| Formula | Space group | Case | Functional | Remark | E_form [eV] |
|---|---|---|---|---|---|
| orthorhombic vanadium tungsten silicide (V2WSi6) | C222, No. 21 | neutral W-on-vanadium antisite defect, 36-atom cell, chemical potentials of the pure elements | r2SCAN meta-GGA | - | 0.60 |
| La8Sn5Te | I-4 | neutral Sn vacancy (site 2 of 2), 28-atom cell, from the pure elements | r²SCAN+SOC | doubtful: it includes the strain energy of another functional's geometry | 3.34 |